First-principles data

Formula	Case	Functional	Remark	¹⁷O C_Q [MHz]
a-InGaZnO4 (cooling rate 3 K/ps)	O atom (bonded to 2 In and 2 Ga at 1.86 to 2.16 Å), defect-free, quenched sample 5	r2SCAN with semicore states	such values missed their lab check; a learned potential made the glass	-3.03